With PBEsol+DMFT, we obtain for Sr$_{2}$FeNbO$_{6}$ (space group P2$_{1}$/c) (remark: not the ground state) a largest lasting moment of a d shell in the paramagnet of 4.672 μB and a largest instantaneous moment of a d shell of 4.703 μB.